Computed values

ordered Cd0.2Zn0.8S (space group P3m1)
functional: DFT (r2SCAN)
average on-site harmonic force constant for cadmium: 119 N/m
average on-site harmonic force constant for zinc: 105 N/m
average on-site harmonic force constant for sulfur: 145 N/m

Ba(BF4)2 (space group C2/m)
functional: DFT (r2SCAN)
average on-site harmonic force constant for barium: 85 N/m
average on-site harmonic force constant for boron: 594 N/m
average on-site harmonic force constant for fluorine: 221 N/m

Au2BaGeSe4 (space group I222)
functional: r2SCAN+rVV10
average on-site harmonic force constant for barium: 44 N/m
average on-site harmonic force constant for gold: 104 N/m
average on-site harmonic force constant for germanium: 207 N/m
average on-site harmonic force constant for selenium: 123 N/m

cesium europium bromide (CsEuBr3) (space group Pnma)
functional: r2SCAN+rVV10
average on-site harmonic force constant for cesium: 21 N/m
average on-site harmonic force constant for europium: 86 N/m
average on-site harmonic force constant for bromine: 41 N/m

tetragonal Ru2Si3 (space group P-4c2)
functional: DFT (r2SCAN)
average on-site harmonic force constant for ruthenium: 333 N/m
average on-site harmonic force constant for silicon: 185 N/m

α-gadolinium metaborate
functional: DFT (r2SCAN)
average on-site harmonic force constant for gadolinium: 201 N/m
average on-site harmonic force constant for boron: 594 N/m
average on-site harmonic force constant for oxygen: 396 N/m

orthorhombic lanthanum carbonate hydroxide (space group P2_12_12_1)
functional: DFT (r2SCAN)
average on-site harmonic force constant for lanthanum: 194 N/m
average on-site harmonic force constant for hydrogen: 263 N/m
average on-site harmonic force constant for carbon: 906 N/m
average on-site harmonic force constant for oxygen: 376 N/m

skippenite (Bi2TeSe2) (space group R-3m)
functional: r2SCAN+rVV10
average on-site harmonic force constant for bismuth: 78 N/m
average on-site harmonic force constant for tellurium: 70 N/m
average on-site harmonic force constant for selenium: 70 N/m

CrO5P (space group Pnma)
functional: r2SCAN+U
average on-site harmonic force constant for chromium: 702 N/m
average on-site harmonic force constant for phosphorus: 938 N/m
average on-site harmonic force constant for oxygen: 350 N/m

cesium tribromide (CsBr3) (space group Pnma)
functional: r2SCAN+rVV10
average on-site harmonic force constant for cesium: 29 N/m
average on-site harmonic force constant for bromine: 54 N/m

Ir2NiCa7O12 (space group R32)
functional: r2SCAN+U
average on-site harmonic force constant for calcium: 118 N/m
average on-site harmonic force constant for nickel: 103 N/m
average on-site harmonic force constant for iridium: 681 N/m
average on-site harmonic force constant for oxygen: 161 N/m

BiMnWO6 (space group Cc)
functional: r2SCAN+U
average on-site harmonic force constant for bismuth: 149 N/m
average on-site harmonic force constant for manganese: 314 N/m
average on-site harmonic force constant for tungsten: 591 N/m
average on-site harmonic force constant for oxygen: 205 N/m

ZrMnLa2S6 (space group P2_1/c)
functional: DFT (r2SCAN)
average on-site harmonic force constant for lanthanum: 104 N/m
average on-site harmonic force constant for manganese: 68 N/m
average on-site harmonic force constant for zirconium: 169 N/m
average on-site harmonic force constant for sulfur: 102 N/m

Rb6IBr5 (space group C2/m)
functional: r2SCAN+rVV10
average on-site harmonic force constant for rubidium: 29 N/m
average on-site harmonic force constant for iodine: 33 N/m
average on-site harmonic force constant for bromine: 27 N/m

beta-brass (CuZn) (space group Pm-3m)
functional: DFT (r2SCAN)
average on-site harmonic force constant for copper: 88 N/m
average on-site harmonic force constant for zinc: 104 N/m

BaCl2·H2O (space group Pnma)
functional: DFT (r2SCAN)
average on-site harmonic force constant for barium: 78 N/m
average on-site harmonic force constant for oxygen: 575 N/m
average on-site harmonic force constant for hydrogen: 280 N/m
average on-site harmonic force constant for chlorine: 41 N/m